We ran r²SCAN on NbV$_{2}$Si (Cmcm, #63) and found that its net magnetic moment is 0.0 μB/atom.